Simulation summary

Calculations on the reaction Mo(C6H6)2* → Mo(cyclo[CCHCHCHCHCH])(C6H6)* + H* on Mo(110) precovered with 9.1 NH per nm² (1.75 nm² cell) with optB88-vdW//rev-vdW-DF2 (remark: the same calculation in rev-vdW-DF2 missed its lab check on clean surfaces' barriers; the barrier may be too high, as the path starts above the reactants' lowest state; the layer rearranges into a higher form than its reference, and a lower one may exist) yield a transition-state energy relative to that on the clean surface, both referenced to the gas phase of 0.84 eV.

With RPBE//rev-vdW-DF2, we obtain for the reaction Ru(dmbd)(CO)3* → Ru(CO)3* + dmbd* on Ru(0001) precovered with 0.6 dmbd per nm² (1.59 nm² cell, dmbd: 2,3-dimethylbutadiene) (remark: the clean surface's value is doubtful; DFT didn't follow the whole path) a transition-state energy relative to that on the clean surface, both referenced to the gas phase of 0.20 eV.

With r²SCAN+rVV10//rev-vdW-DF2, we obtain for the splitting of surface-bound NH3 into surface-bound NH2 and H on the rhodium (111) surface already carrying 1.3 cyclopentadienyl ligands per square nanometer (surface cell area 1.57 nm²) (remark: the same calculation in rev-vdW-DF2 missed its lab check on clean surfaces' barriers; the slab's lower magnetic state isn't used; the clean surface's cell may differ in width) a transition-state energy relative to that on the clean surface, both referenced to the gas phase of 0.16 eV.